Relaxed structures from a DFT study of the gas-phase oxygen transfer IrCl(CO)2 + N2O → IrOCl(CO)2 + N2

They can include metastable forms and fragments. Learned potentials proposed many of the starting structures.

A free molecule (2 C, 1 Cl, 1 Ir and 3 O atoms, triplet), relaxed in ωB97X-D3(BJ):
7
pbc="F F F"
Ir 0.105 0.056 -0.096
C -0.827 -0.914 -1.544
O -1.392 -1.484 -2.335
C 0.917 0.961 1.462
O 1.342 1.457 2.38
Cl -1.493 -0.785 1.355
O 1.346 0.711 -1.223

A free molecule (2 C, 1 Cl, 1 Ir and 3 O atoms, singlet), relaxed in ωB97X-D3(BJ):
7
pbc="F F F"
Ir -0.705 -0.202 0.407
C -0.202 0.049 -1.397
O -0.028 0.176 -2.514
C 0.805 0.884 0.758
O 1.65 1.571 1.085
Cl 0.705 -2.041 0.473
O -2.226 -0.438 1.189

The products' complex (2 C, 1 Cl, 1 Ir, 2 N and 3 O atoms, singlet), relaxed in ωB97X-D3(BJ):
9
pbc="F F F"
Ir 0.035 0.763 0.559
C 1.133 -0.317 -0.54
O 1.793 -1.055 -1.098
C 0.716 2.173 -0.501
O 1.1 3.103 -1.032
Cl -1.656 0.503 -1.007
N -1.779 -3.16 0.859
N -0.861 -2.652 0.559
O -0.482 0.642 2.202

The reactants' complex (2 C, 1 Cl, 1 Ir, 2 N and 3 O atoms, singlet), relaxed in ωB97X-D3(BJ):
9
pbc="F F F"
Ir -0.201 -0.074 0.398
C -1.146 -0.47 1.902
O -1.755 -0.731 2.832
C 1.066 0.839 1.413
O 1.85 1.403 2.026
Cl -1.663 -1.16 -1.016
N 0.286 -0.271 -3.555
N 0.594 0.048 -2.542
O 0.969 0.417 -1.459
